First-principles data

SCAN+rVV10 predicts that MoMn2Al5 (I4/mmm) (uniaxial strain ε = -3% along [100]) has a DOS near E_F (about ±0.2 eV) of 0.453 states/eV per atom, a spin polarization near the Fermi level of 16.47 % and a largest single-site spin moment (m_max) of 2.762 Bohr magnetons. r2SCAN gives WCoRu3 (Cm) (uniaxial strain ε = -0.5% along [001]) a DOS near E_F (about ±0.2 eV) of 0.939 states/eV per atom, a total energy per atom referenced to zero strain of 0.335 meV atom⁻¹ and a σ (uniaxial, tension positive) of -1.502 GPa. PBEsol+U+SOC predicts that CaScMg4Cu4 (P-1) has a DOS near E_F (about ±0.2 eV) of 0.566 states/eV per atom. r²SCAN+D3(BJ) gives Mg2Al2Se5 (P-3m1) (at 2 GPa) a hole effective mass m_h* harmonically averaged over directions of 0.680 mₑ.